{"compound": "the gas-phase abstraction Ti(CH3CH(CH3)O)4 + H → Ti(CH3CH(CH2)O)(CH3CH(CH3)O)3 + H2", "method": "ωB97X-D3(BJ)", "Hirshfeld charge q(Ti) in the first product [e]": 0.60, "H–H bond distance (new bond, second product) [Å]": 0.76, "H–H Mayer bond order (newly formed bond, second product)": 1.00}